Simulation summary

formula, theory, remark, result
orthorhombic AlTaO4(010)/monoclinic In2Ge2O7(010), r2SCAN+rVV10 with HSE06 band edges, -, VBO (AlTaO4 relative to In2Ge2O7) 0.512 eV; CBO (AlTaO4 relative to In2Ge2O7) 1.62 eV
"spinel MgIn2S4(100) with a fcc Pt(111) overlayer, coincidence cell 2", r2SCAN+rVV10, this method failed a lab check: work of separation, ideal work of separation (W_sep) 1.86 J/m2
"tetragonal CuAlSe2(110) with a hexagonal Zr(10-10) overlayer, coincidence cell 4", r2SCAN+rVV10, this method failed a lab check: work of separation, ideal work of separation (W_sep) 2.36 J/m2
CoRh on a-Al2O3, r2SCAN, a learned potential made the glass, Φm of the separated electrode 4.72 eV; ideal work of separation with unrelaxed surfaces 1.63 J/m2
monolayer SnSe2 on Pb(111), r2SCAN+rVV10 with HSE06 band edges, "this method failed a lab check: a barrier's change between two contacts, against spectra", barrier height ΦBn 0.0428 eV; barrier height ΦBp 1.39 eV
interface of Ge with In0.0625Al0.6875Ga0.25As0.0625P0.75Sb0.1875 grown on GaAs(110), HSE06 + SOC, this method failed a lab check: barrier for electrons, CBO (In0.0625Al0.6875Ga0.25As0.0625P0.75Sb0.1875 relative to Ge) -0.00353 eV
F-43m BeTe(100) on I-42d CaGeN2(001), r2SCAN+rVV10, -, ideal work of separation (W_sep) 2.57 J/m2; d_min (film–substrate) 1.65 Å; interface dipole barrier 3.03 eV
monolayer BiOCl on Ag(111), r2SCAN+rVV10, -, work of separation without relaxation 0.383 J/m2; out-of-plane spacing between the 2D layer and the electrode 2.92 Å; contact work function 4.62 eV; change in vacuum level upon adsorption of the 2D material -0.239 eV